DFT results

r²SCAN predicts that a Zn atom (bonded to 4 O; 3.10 Å from the defect) at interstitial H (charge -1; as a hydroxyl; nearest metals Zn at 2.4 Å, Zn at 2.5 Å, Zn at 2.7 Å, Zn at 2.8 Å and Zn at 2.8 Å) in amorphous In-Zn oxide (In:Zn = 1:5) (remark: such values missed their lab check; a learned potential made the glass; it may ionize in a larger cell; metals trap two of the electrons, and in HSE06 such forms are almost never as stable as charge +1) has a C_Q (e²qQ/h) of ⁶⁷Zn of 19.9 MHz and an EFG tensor asymmetry of 0.88.
LAK on r2SCAN geometries predicts that a Zn atom (bonded to 5 O; 2.89 Å from the defect) at interstitial H (charge -1; as H on metal; nearest metals Zn at 1.6 Å, Zn at 1.7 Å, Zn at 2.7 Å, Zn at 2.9 Å and Zn at 3.0 Å) in non-crystalline Ga-Zn oxide of metal composition Ga:Zn = 1:5 (remark: such values missed their lab check; a learned potential made the glass; usually not the lowest form at this charge; includes a lasting rearrangement of the glass; the sign means little, as η is near 1) has a C_Q (e²qQ/h) of ⁶⁷Zn of -7.5 MHz.